Calculated properties

formula & system & theory & remark & work-of-separation change per antisite atom, Rice–Wang, CoSi$_2$ fracture surface (embrittling if negative) [eV] \\
\hline
Si substituting for Co at the coincidence interface of Si-terminated CoSi2(111) with bcc Ta(110) & 1.22 nm² per antisite atom, 5:8 coincidence of surface unit cells, 24.7° in-plane rotation, strain in Ta of 0.5% and -1.5% & RPBE & the same calculation in r2SCAN missed its lab check; an idealized interface, with no sites tried inside the Ta; the conductor would break within itself first & -1.19 \\